DFT results

When a Ti atom (in C6H18N3Ti; bonded to 3 N, and to 2 O of the surface) of the adsorbed product of the step O-H* + Ti(NMe2)4 → O-Ti(NMe2)3* + HNMe2 on a-InGaZnO4 functionalized with OH at 6.9 groups/nm² (at a coverage of 0.86/nm²) is calculated with r2SCAN ΔSCF on r2SCAN+rVV10 geometries (remark: its lab check passed, but had no case like this; one small patch, and a learned potential made the glass; the surface is metastable, as it has a lower form; its calibration, in a metal, may not carry over; the product may have lower forms; less sure for a transition metal in a compound), the Ti 2p3/2 XPS binding energy referred to the vacuum level of the surface before adsorption and calibrated to a single measured peak is 461.04 eV.

When a rearranged model of free-OH-bearing amorphous SiO2 with HF adsorbed at an areal density of 4.1 nm⁻² (cell area 1.45 nm²) is calculated with r2SCAN+rVV10 (remark: a rebuilt layer, which a real surface needn't reach; one patch of a glass that a learned potential made), the mean Bader charge of added F bonded to 1 Si is -0.87 e and the average F–Si distance for added F with 1 bonded Si neighbours is 1.580 Å.

When the S_C defect in beta-CSi (charge state +2, free-carrier scattering neglected, defect concentration 1 × 10²⁰ cm⁻³) is calculated with HSE06 (partly with r2SCAN force constants) + T-matrix and Boltzmann transport (remark: the same calculation in r2SCAN missed its lab check on dopants that give free carriers; the defect's scattering is probably a little low; may not be converged in the phonon mesh), the LTC at 300 K with a 20 nm boundary MFP is 31.9 W m-1 K-1, the LTC at 300 K with a 100 nm boundary MFP is 76.2 W m-1 K-1 and the LTC at 300 K with a 1000 nm boundary MFP is 158 W m-1 K-1.

When the W_i defect in Si-I (μ_tot(q = +1) = 1 μB, μ_tot(q = 0) = 0 μB) is calculated with r²SCAN (remark: the carrier changes its orbital on the way; such barriers missed their lab check, and real ones can be far lower), the Marcus electron-capture barrier, q = +1 is 1.18 eV and the hole capture barrier from Marcus theory (initial charge state 0) is 0.01 eV.